Computed values

## indium gallium zinc oxide (space group R3m, #160), Ag replacing Ga (Ag$_{Ga}$), ordered crystal model, 1E20/cm3 uncharged defects, 300 K, relaxation-time approx.
HSE06 (partly with r²SCAN force constants) + T-matrix and Boltzmann transport results
remark: the same calculation in r2SCAN missed its lab check; the real, disordered material conducts heat much less well
phonon frequency at 50% cumulative lattice thermal conductivity: 1.4 THz
phonon MFP at 50% thermal conductivity accumulation: 240 nm

## amorphous oxide of In and Zn in the atomic ratio 2:1, O atom (bonded to 3 In at 2.07 to 2.16 Å), quenched sample no. 8, free of defects
LAK on r²SCAN geometries results
remark: such values missed their lab check; a learned potential made the glass
¹⁷O NMR quadrupolar coupling parameter C_Q: 3.37 MHz

## monoclinic (P21/c) HfO2 with Ba on 6.25% of the cation sites and compensating vacancies on 3.12% of the O sites, clamped to the polar phase's (111) plane at -2% biaxial strain, in its own lowest orientation, one quasi-random Hf30Ba2O62 cell
r²SCAN+rVV10 results
remark: the monoclinic phase is strongly distorted
CN_eff(Ba): 6.5
mean bond length at Ba sites: 2.591 Å
CN_eff(Hf): 6.3
mean bond length at Hf sites: 2.105 Å
CN_eff(O): 3.1
mean bond length at O sites: 2.110 Å

## the transition state of the gas-phase reaction Hf(CH3)2Cp2 + SiCl(OSiH3)3 → Hf(CH3)2CpCl + Si(OSiH3)3(cyclo[CHCHCHCHCH]), singlet path, step 1 of 2; second reactant: a molecular model of a chloride; surface modeled: silica
ωB97X-D3(BJ) results
modulus of the imaginary frequency ω‡: 56 cm⁻¹
sum of Hirshfeld atomic charges Σq over the fragment from reactant 1: 0.45 e